Calculated properties

## orthorhombic tantalum(V) oxide in #65
r²SCAN results
computed largest spacing between adjacent energy levels near the Fermi level: 2.629 eV
computed energy gap between occupied and unoccupied states: 2.629 eV
lab value: Ta2O5 (phase not stated): band gap 4.2 eV (300 K)

## tetragonal AgSbHF5 in #107
HSE06 results
computed E_gap: 3.37 eV